Simulation summary

Ti6SeO5 [P-62m, No. 189] / N12 / lowest Γ-point phonon frequency excluding acoustic modes (imaginary reported as negative) 176.2 1/cm